[HSE06 hybrid DFT] Pt4Si3Ge5 (P-43m): mean atomic volume = 17.2 A^3/atom
[DFT (PBEsol)] LaYBi2 (R-3m): mean atomic volume = 32.7 A^3/atom
[DFT (PBEsol)] Sn2GeSi (#25): mean atomic volume = 27.7 A^3/atom
[HSE06 hybrid DFT] Ti2NiAl3 (R-3m): mean atomic volume = 14.7 A^3/atom